Simulation summary

PBE0-D3(BJ) on r2SCAN+rVV10 geometries gives the reaction Si-O + NH3 → Si-NH2 + H-O of one molecule with one Si-O bond in vitreous Si4O5N2 (at one 1.62 Å bond picked as typical, with the attacked Si bonded to 3 O and 1 N, and the leaving O to 2 Si at an angle of 124° to the bond) (remark: a learned potential made the glass; the attacked bond doesn't fully break) a theoretical band gap Eg at Γ for the transition structure of 5.93 eV and a theoretical Eg (supercell, Γ, product state) of 6.68 eV.

LDA on r2SCAN+rVV10 geometries predicts that Ce-for-Al substitution at the (11-20) 180° domain wall of wurtzite-structure AlN (the armchair inversion boundary, charge +1, one defect per 107 Å² of wall, wall moving held flat) (remark: not checked against measurements; uncorrected for its images' field, which can attract the wall) has an Ea for the wall step through the defect, easier direction of 1.512 eV, a barrier to the wall stepping through the defect in the less favourable direction of 1.513 eV, an overall energy barrier for the domain wall to pass the defect, easier direction of 2.060 eV and a maximum cumulative energy rise as the domain wall passes the defect, harder direction of 2.108 eV.